First-principles data

When Ce-substituted HfO2 (monoclinic, P21/c) with a Ce cation fraction of 12.5% (stress-free, one quasi-random Hf28Ce4O64 cell) is calculated with LDA, the mean static dielectric constant at fixed strain is 19.2, the smallest principal static relative permittivity, strain-clamped is 16.2, the intermediate principal value of the clamped static dielectric tensor is 19.7 and the largest principal static dielectric constant at fixed strain is 21.8.

When monoclinic (P21/c) HfO2 with La on 6.25% of the cation sites and compensating vacancies on 1.56% of the O sites (clamped to the polar phase's (111) plane at -3% biaxial strain, in its own lowest orientation, one quasi-random Hf30La2O63 cell) is calculated with r²SCAN+rVV10 (remark: not checked against measurements), the mean static dielectric constant at fixed strain is 18.7, the out-of-plane static dielectric constant at constant strain, long axis about 55° and twofold axis about 55° off the film normal, the normal lying in its acute angle is 20.0, the tr(ε∞)/3 is 4.62, the smallest principal static relative permittivity, strain-clamped is 14.3, the intermediate principal value of the clamped static dielectric tensor is 19.4 and the largest principal static dielectric constant at fixed strain is 22.2.

When O-deficient, Sr-doped monoclinic Hf0.25Zr0.75O2 (P21/c), 3.12% of cation sites holding Sr and 1.56% of O sites empty for charge neutrality (stress-free, one quasi-random Zr24Hf7SrO63 cell) is calculated with LDA, the mean static dielectric constant at fixed strain is 19.0, the smallest principal static relative permittivity, strain-clamped is 15.7, the intermediate principal value of the clamped static dielectric tensor is 19.9 and the largest principal static dielectric constant at fixed strain is 21.5.

When tetragonal P42/nmc ZrO2 with Al substituting 6.25% of the cation sites and charge-compensating vacancies on 1.56% of the O sites (clamped to the polar phase's (111) plane at -1% biaxial strain, in its own lowest orientation, one quasi-random Zr30Al2O63 cell) is calculated with r2SCAN (remark: the same calculation in r2SCAN+rVV10 missed its lab check; functionals disagree widely), the mean static dielectric constant at fixed strain is 66.0, the static permittivity normal to the film at fixed strain, with its fourfold axis at about 55° to the film's normal is 95.4, the smallest principal static relative permittivity, strain-clamped is 19.1, the intermediate principal value of the clamped static dielectric tensor is 49.7 and the largest principal static dielectric constant at fixed strain is 129.1.

When polar orthorhombic (Pca21) HfO2 with Ba on 3.12% of the cation sites and compensating vacancies on 1.56% of the O sites ((111) film at -1% biaxial strain, one quasi-random Hf31BaO63 cell) is calculated with r²SCAN+rVV10 (remark: not checked against measurements), the mean static dielectric constant at fixed strain is 20.6, the κ along the surface normal of the film (static, fixed strain) is 21.5, the tr(ε∞)/3 is 4.72, the ε11^S (static, a = long axis) is 18.6, the b-axis static k value at fixed strain is 21.4 and the κ along the polar axis c (static, fixed strain) is 21.8.

We ran PBEsol on a perovskite SrHfO3 supercell of 8 formula units with 2 Hf replaced by Al and 1 O removed (lowest arrangement found, stress-free, space group Amm2, pseudocubic axes a ≤ b ≤ c, single domain at 0 K and fixed strain) (remark: the same calculation in r2SCAN+rVV10 missed its lab check) and found that its directionally averaged static relative permittivity εr is 27.7, its εa(0) is 26.1, its b-axis static k value is 26.1 and its total (ionic + electronic) dielectric constant in the c direction is 31.1.

When polar orthorhombic HfO2 with Ce substituting for 12.5% of the cations ((111) film at 0% biaxial strain, one quasi-random Hf28Ce4O64 cell) is calculated with r2SCAN (remark: not checked against measurements), the mean static dielectric constant at fixed strain is 24.4, the κ along the surface normal of the film (static, fixed strain) is 24.4, the tr(ε∞)/3 is 5.01, the ε11^S (static, a = long axis) is 21.3, the b-axis static k value at fixed strain is 26.1 and the κ along the polar axis c (static, fixed strain) is 25.7.

When polar Pca2₁ ZrO2 with anion-site N at 3.12% and charge-compensating O vacancies at 1.56% of the O sites ((001) film at 0% biaxial strain, Zr32O61N2 cell) is calculated with PBEsol (remark: not checked against measurements), the mean static dielectric constant at fixed strain is 26.2, the κ along the surface normal of the film (static, fixed strain) is 28.0, the tr(ε∞)/3 is 5.61, the ε11^S (static, a = long axis) is 22.7, the b-axis static k value at fixed strain is 27.9 and the κ along the polar axis c (static, fixed strain) is 28.0.